Simulation summary

Crystal & Symmetry & Theory & Remark & Result \\
\hline
tetragonal Ga$_{4}$Au$_{3}$Ba$_{2}$Si & #115 & DFT (r2SCAN) & - & DOS at the Fermi level (SOC included) 0.51 per eV per atom \\
monoclinic NiP$_{4}$ & #12 & DFT (r2SCAN) & - & E$_{form}$ -0.18 eV per atom \\
γ-Mo$_{4}$YbK$_{5}$O$_{16}$ & - & DFT (r2SCAN) & - & E$_{hull}$ 0.0 meV atom⁻¹; cohesive energy (E$_{coh}$) 5.26 eV per atom; D$_{calc}$ 3.88 g cm⁻³; heat of formation with spin-orbit effects included -2.405 eV per atom \\
LuSeCl & Pmmn & r2SCAN+rVV10 & - & hole effective mass along the a axis 0.32 m_e; hole effective mass along the b axis 0.68 m_e; c-axis hole effective mass 38 m_e \\
cubic Pm$_{2}$Pb$_{2}$O$_{7}$ & #227 & DFT (r2SCAN) & 4f levels left out & E$_{hull}$ 0.0 meV atom⁻¹; D$_{calc}$ 8.51 g cm⁻³; heat of formation with spin-orbit effects included -2.260 eV per atom \\
orthorhombic Sn$_{2}$ZnSr$_{3}$ & #62 & DFT (r2SCAN) & - & E$_{form}$ -0.65 eV per atom \\
tetragonal Ni$_{6}$MoMg & #123 & DFT (r2SCAN) & - & N(E$_{F}$) 0.24 per eV per atom \\
ZnTiO3 & Cmc21 & DFT (r2SCAN) & - & electron mass parallel to the a-axis 1.3 m_e; electron effective mass along [010] 9.6 m_e; electron effective mass along the c axis 12 m_e \\